Calculated properties

Compound	Case	Theory	Remark	Result
adsorption structure of CF3COOH on bare, non-hydroxylated m-ZrO2(-111)	coverage 0.75 per nm², intact	r2SCAN+rVV10	not checked against measurements; at best metastable, as a reacted form is lower in r2SCAN+rVV10; a bond of the surface opens	E_slab+ads − E_slab − E_ads,free -2.18 eV
MoSi2 deposited by thermal ALD (MoCl5 pulse, then SiH4 pulse, then H2 pulse) on Mo/Si-terminated tetragonal MoSi2(110)	doses: 10 Pa for 2 s then 100 Pa for 10 s then 100 Pa for 10 s, with 5 s purges	a mean-field microkinetic model on optB88-vdW//rev-vdW-DF2 (worse than guessing on published processes)	this model missed its lab check; some by-products' volatility is assumed; self-limited growth; the amount may depend on the film's assumed reach	net growth per cycle (GPC) of Mo at 300 °C 0.54 atoms/nm²; net growth per cycle (GPC) of Si at 300 °C 1.1 atoms/nm²; net growth per cycle (GPC) of Mo at 400 °C 5.8 atoms/nm²; net growth per cycle (GPC) of Si at 400 °C 12 atoms/nm²